DFT results

Formula, Space group, Case, Theory, Remark, Result
Pd4MnW, P4/mmm, -, PET-OMat-S (machine-learned potential), not the ground state, modulus of rigidity (Hill average) 59.40 GPa; Hill Young's modulus EH 152.3 GPa; elastic stiffness c11 223.5 GPa; elastic stiffness c12 19.07 GPa; elastic stiffness c13 97.58 GPa; elastic stiffness c33 176.2 GPa
NbZnLaBaO6, P1, -, DFT-PBEsol, doubtful, conduction-band effective mass 1.63 mₑ
Al2RhRu2Ta, P4mm, -, SG4, -, V/N 14.1 Å³/atom
InS, Fm-3m, at 1.5 GPa, SCAN, -, mean density of states in a window of roughly ±0.2 eV centred on EF 0.457 states/eV per atom; ⟨vF⟩ 8.165 10⁵ m/s; enthalpy relative to the I4/mmm phase 136.2 meV atom⁻¹
Zn5Se4Te, Immm, -, hybrid DFT (HSE06), -, computed bandgap energy 0.00 eV
Mg2RuCu, P4/mmm, "+3% biaxial strain in the (110) plane, other dimensions held", hybrid DFT (HSE06), -, computed bandgap energy 0.00 eV
Ti6Ga2Se, Fm-3m, -, hybrid DFT (HSE06), -, heat of formation -0.38 eV atom⁻¹
Zn2Be2NaP3, R3m, "R3m-ordered, unlike-pair fraction 67%", PET-OMat-S+D3(BJ) (machine-learned potential), -, transverse sound velocity vt of the polycrystalline aggregate 3.246 km s⁻¹; Debye temperature from elastic constants 426.8 K
MoPtAu, Cmmm, on the lattice of MoPdPt, DFT-PBEsol, -, mean density of states in a window of roughly ±0.2 eV centred on EF 0.677 states/eV per atom; modulus of rigidity (Hill average) 115.4 GPa; Hill Young's modulus EH 309.1 GPa; ν_VRH 0.340; longitudinal wave speed cL in a polycrystal 5.099 km s⁻¹; transverse sound velocity vt of the polycrystalline aggregate 2.513 km s⁻¹
Y8C2BiPb3, Amm2, -, hybrid DFT (HSE06), -, mean density of states in a window of roughly ±0.4 eV centred on EF 0.390 states/eV per atom
C15 Ni2Sc, -, -, DFT (LDA), -, computed bandgap energy 0.00 eV
AlIn4P4Sb, Imm2, -, r2SCAN+rVV10, doubtful: it includes the strain energy of another functional's geometry, heat of formation -0.34 eV atom⁻¹